Simulation summary

- amorphous SiO2 covered with Si-CH3 at 4.1 per 100 Å², one impact of a neutral 25 eV Kr atom, incident along the normal, aimed at a point 0.1 Å from the highest Si atom, on a line that passes 1.28 Å from H 1.7 Å above the top and 1.40 Å from C 0.8 Å above the top, slab at 0 K, at the moment of the greatest force on the projectile: r2SCAN molecular dynamics (remark: one trajectory, not a mean; a learned potential made the glass) force on the projectile 25.3 eV/Å, distance from the projectile to the nearest Si atom 1.80 Å, depth of the projectile (below the host's highest atom, negative above it) -1.14 Å
- cubic PdAl [P2_13, cubic], (N_i–Vac_Al) defect complex: PBEsol + defect scattering theory (remark: not checked against measurements; another form may be the real one) residual resistivity in the dilute limit 56.7 μΩ cm per at.%
- Ru [P63/mmc], Cu-C pair (Cu on Ru's site and interstitial C), 96-site supercell: RPBE on rescaled r2SCAN geometries (remark: not checked against measurements; only an order of magnitude, with no vibrational entropy) log10 of the equilibrium pairing constant (the pairs' concentration over the product of the lone atoms', all per host atom, in dilute solution at 100 °C) 3.0, log10 of the equilibrium pairing constant (the pairs' concentration over the product of the lone atoms', all per host atom, in dilute solution at 400 °C) 2.2
- cubic Ga3AlP4 [P-43m, cubic], Pt_Ga, chemically ordered alloy: DD-RSH-CAM (remark: spin-orbit coupling matters here, and is left out; less sure for a partly filled d or f shell; a charge may not be stable) transition level above valence band (-2/-3) 2.33 eV, transition level below conduction band (-2/-3) 0.04 eV
- 3-atom titanium nucleus on the clean RuAl(110) surface, lowest-energy isomer identified, without surface reaction: r2SCAN+rVV10 (remark: this method missed its lab check; the program warned about an electronic state; the slab's magnetism may be an artefact) binding energy per atom against isolated adatoms (positive if bound) -0.20 eV, energy to detach one atom as an isolated adatom -0.42 eV, energy per atom relative to the bulk metal -0.53 eV, binding energy per atom against free atoms (positive if bound) 5.40 eV
- Si(100)-(2×1):H,OH with one of each on every dimer and all OH along the same edge of the row, C atom (in C12H31MoN4; bonded to N and 3 C; one of 2 alike) of reacted Mo(NtBu)2(NMe2)2 (turned into C12H31MoN4 (with H from the slab, on O)), 0.42 nm⁻² coverage: HSE06 ΔSCF on r2SCAN+rVV10 geometries (remark: not checked against measurements; the surface is metastable, as it has a lower form; other products may be lower) core-level C 1s binding-energy shift (relative to C bonded to N and 3 C in gaseous Mo(NtBu)2(NMe2)2) -0.22 eV
- B3 aluminium arsenide, (In_Al–Vac_Al) defect complex, in the most stable geometry along its diffusion pathway: HSE06 (remark: a rival form or path lies close; not checked against measurements) lowest principal value of the elastic dipole (positive if it expands the crystal) (charge -3, Fermi level at the valence band top) -1.0 eV, middle principal value of the elastic dipole (positive if it expands the crystal) (charge -3, Fermi level at the valence band top) -0.2 eV, highest principal value of the elastic dipole (positive if it expands the crystal) (charge -3, Fermi level at the valence band top) 0.4 eV
- ML AlTe (GaSe prototype) atop polar ML α-In2Se3, 1×1-on-1×1 cell matching, polar layer strained to fit, polarization pointing away from the AlTe overlayer (GaSe type) on its sixfold side: optB86b-vdW (remark: not checked against measurements; sensitive to the choice of valence shells) interlayer binding energy 20.91 meV/Å², interlayer spacing between the facing atomic planes 3.090 Å